DFT results

Formula	Symmetry	Case	Theory	Remark	Formation energy E_f [eV]
GeSiC2	No. 156	neutral vacancy on the carbon sublattice (next to 4 Ge), relative to the pure elements, supercell of 32 atoms	PBE+D3(BJ)	doubtful: it includes the strain energy of another functional's geometry	2.0
V2AlC MAX phase	P63/mmc	neutral C vacancy, 32-atom cell, from the pure elements	PET-OMAD-S (machine-learned potential)	-	2.9
Mg2CdZnO4	P3m1	neutral Zn interstitial, 32-atom cell, from the pure elements	DFT (r2SCAN)	-	2.3
low cristobalite (silica)	-	neutral vacancy on the oxygen sublattice, supercell of 24 atoms, under silicon-rich conditions	SCAN	doubtful: it includes the strain energy of another functional's geometry	1.0
AgAlTe2 (silver aluminum telluride)	No. 166	neutral lithium interstitial defect, relative to the pure elements, supercell of 28 atoms	RPBE	doubtful: it includes the strain energy of another functional's geometry	-0.6
δ′-niobium nitride	-	neutral nitrogen self-interstitial, supercell of 36 atoms, under niobium-rich conditions	WC	doubtful: it includes the strain energy of another functional's geometry	6.7
Bi2RuFeO6	No. 146	neutral vacancy on the bismuth sublattice (site 1 of 2), relative to the pure elements, supercell of 30 atoms	DFT (PBE)	not the ground state; doubtful	0.9
HfZrS3Te	No. 156	neutral vacancy on the sulfur sublattice (site 2 of 3), relative to the pure elements, supercell of 24 atoms	optB88-vdW	doubtful: it includes the strain energy of another functional's geometry	4.2
ZrTa2C3	No. 59	neutral vacancy on the tantalum sublattice (site 1 of 2), relative to the pure elements, supercell of 24 atoms	PET-OMat-S (machine-learned potential)	-	5.3
TaMo	No. 166	neutral vacancy on the molybdenum sublattice (next to 6 Mo and 2 Ta), supercell of 32 atoms, under tantalum-rich conditions	SevenNet-l3i5 (machine-learned potential)	-	2.4
D019 WCo3	No. 194	neutral vacancy on the tungsten sublattice, supercell of 24 atoms, under tungsten-rich conditions	DFT (r2SCAN)	doubtful: it includes the strain energy of another functional's geometry	2.8
HfSnSiGeO8	No. 119	neutral vacancy on the oxygen sublattice (3-fold site), relative to the pure elements, supercell of 24 atoms	DFT (r2SCAN)	-	3.8
ZrSnHf2Si4O16	No. 71	neutral vacancy on the oxygen sublattice (site 2 of 5), relative to the pure elements, supercell of 24 atoms	MACE-MPA-0 (machine-learned potential)	-	6.1
W2C (ditungsten carbide)	No. 162	neutral carbon self-interstitial, supercell of 27 atoms, under carbon-rich conditions	DFT (PBE)	doubtful: it includes the strain energy of another functional's geometry	1.2
marcasite-type RuSb2	Pnnm	neutral H interstitial, 24-atom cell, Ru-rich	DFT (PBE)	-	0.5
CdZn2S3	No. 146	neutral vacancy on the cadmium sublattice (site 1 of 2), relative to the pure elements, supercell of 24 atoms	SevenNet-l3i5+D3(BJ) (machine-learned potential)	-	3.6
TiMo3CN3	No. 156	neutral titanium-on-molybdenum antisite (site 3 of 3), relative to the pure elements, supercell of 32 atoms	DFT (PBEsol)	-	-1.8
WGeSi	No. 107	neutral vacancy on the germanium sublattice, relative to the pure elements, supercell of 27 atoms	DFT (PBE)	doubtful: it includes the strain energy of another functional's geometry	1.5
Pb5S4Se	No. 12	neutral vacancy on the lead sublattice (next to 4 S and 2 Se), relative to the pure elements, supercell of 30 atoms	PET-OMat-S (machine-learned potential)	-	1.9
PbSi5C6	No. 156	neutral oxygen interstitial defect, relative to the pure elements, supercell of 36 atoms	DFT (PBE)	-	0.2
GeSi2N4	No. 9	neutral vacancy on the germanium sublattice, relative to the pure elements, supercell of 28 atoms	DFT (PBE)	-	7.9
Cu2InGaTe4	I-4	neutral In interstitial, 32-atom cell, from the pure elements	DFT (PBE)	-	1.8
Al2PSb	R3m	neutral Al-on-Sb antisite, 28-atom cell, from the pure elements	RPBE	doubtful: it includes the strain energy of another functional's geometry	1.9
WMoAl10	P312	neutral Al vacancy (site 3 of 5), 36-atom cell, from the pure elements	DFT (PBEsol)	doubtful: it includes the strain energy of another functional's geometry	2.1
Y3SiF5	P-62m	neutral Y vacancy, 27-atom cell, from the pure elements	SevenNet-0 (machine-learned potential)	-	2.5
In4PAs2Sb	No. 160	neutral vacancy on the phosphorus sublattice, relative to the pure elements, supercell of 32 atoms	WC	-	2.0
Ag2CdO4	No. 141	neutral hydrogen interstitial defect, relative to the pure elements, supercell of 28 atoms	DFT (PBE)	-	-1.0
Al2Cu	No. 63	neutral vacancy on the copper sublattice, supercell of 36 atoms, under aluminum-rich conditions	DFT (PBE)	doubtful: it includes the strain energy of another functional's geometry	0.5
Ge5Si2C5	Pm	neutral C-on-Si antisite (3-fold site), 24-atom cell, from the pure elements	DFT (PBEsol)	-	3.5
BiYO2Te	No. 107	neutral vacancy on the bismuth sublattice, relative to the pure elements, supercell of 25 atoms	r²SCAN+D3(BJ)-ATM	-	3.3
CdZnTe2	No. 160	neutral vacancy on the zinc sublattice, relative to the pure elements, supercell of 28 atoms	PBEsol+D3(BJ)	doubtful: it includes the strain energy of another functional's geometry	2.5
Ga3AlAs2Sb2	No. 156	neutral vacancy on the antimony sublattice (site 2 of 2), relative to the pure elements, supercell of 32 atoms	MACE-MPA-0 (machine-learned potential)	-	1.9